Calculated properties

Zr on a Hf site at the (110) twin boundary of monoclinic HfO₂ (charge state q = 0, one solute per 1.15 nm² of boundary) was studied in r2SCAN meta-GGA (remark: not checked against measurements), where its segregation energy from a substitutional site in bulk HfO2 (negative if bound) (most stable site) equals -0.03 eV.